[r²SCAN+rVV10] MgAg2SiSe4 in No. 121: density = 4.89 g/cm³, energy above competing phases = 55 meV/atom, cohesive energy = 3.55 eV/atom
[r2SCAN] PrNi12B6 in Cmc21: density = 7.88 g/cm³, energy above competing phases = -73 meV/atom, states at Fermi level = 0.45 per eV per atom
[r2SCAN] Mg2SiO4 in No. 164: density = 3.20 g/cm³, energy above competing phases = 66 meV/atom, cohesive energy = 5.79 eV/atom; vs observed: Mg2SiO4 (phase not stated): density 3.21 g/cm³ (orthorhombic)
[r²SCAN+rVV10] SiCH3 in No. 147: density = 1.44 g/cm³, energy above competing phases = 68 meV/atom, cohesive energy = 4.06 eV/atom